Calculated properties

Within r2SCAN, tetragonal GaInPd (space group #129) is found to have a shear modulus of 17 GPa and a Young's modulus of 48 GPa.
Li2CrO2 (space group Immm) was studied in r²SCAN+rVV10, where its shear modulus equals 61 GPa and its Young's modulus equals 152 GPa.
orthorhombic Cr2Si6W (space group #69) was studied in r2SCAN, where its shear modulus equals 191.2 GPa and its Young's modulus equals 444 GPa.
Within r2SCAN, tetragonal As2Ba2O2Zn3 (space group #139) is found to have a shear modulus of 43 GPa and a Young's modulus of 108 GPa.
RhAsS (space group Pca21) was studied in r2SCAN, where its shear modulus equals 102 GPa and its Young's modulus equals 250 GPa.
hexagonal B2IrOs (space group #187) was studied in r2SCAN, where its shear modulus equals 129.2 GPa and its Young's modulus equals 345 GPa.
cubic AsPPd (space group #198) was studied in r2SCAN, where its shear modulus equals 82 GPa and its Young's modulus equals 205 GPa.
Within PBE, CeScS2 (space group R-3m) is found to have a shear modulus of 46 GPa and a Young's modulus of 117 GPa.
Tl2Te (space group P-3m1) was studied in r²SCAN+rVV10, where its shear modulus equals 12 GPa and its Young's modulus equals 30.6 GPa.
Within r2SCAN, tetragonal YOF (space group P4/nmm) is found to have a shear modulus of 57 GPa and a Young's modulus of 149 GPa.
rhombohedral Ta2TiV3 (space group #166) was studied in PBE, where its shear modulus equals 38 GPa and its Young's modulus equals 107 GPa.
zinc-blende CoO (space group F-43m) was studied in r²SCAN+rVV10, where its shear modulus equals 35 GPa and its Young's modulus equals 98 GPa. Experiment gives CoO (Fm-3m) a Young's modulus of 170 GPa (before the drop near the Néel temperature). Experiment gives CoO (cubic, Fm-3m) a shear modulus of 70 GPa (polycrystal, 293 K).
tetragonal CsO7Ta2Y (space group #123) was studied in r2SCAN, where its shear modulus equals 49 GPa and its Young's modulus equals 124 GPa.
Within r²SCAN+rVV10, Tl2HgBr4 (space group P21) is found to have a shear modulus of 5 GPa and a Young's modulus of 14 GPa.
Within r2SCAN, EuNi5InAs2 (space group P4/mmm) is found to have a shear modulus of 37 GPa and a Young's modulus of 100 GPa.
Within r2SCAN, YbMgGa (space group Pnma) is found to have a shear modulus of 27 GPa and a Young's modulus of 69 GPa.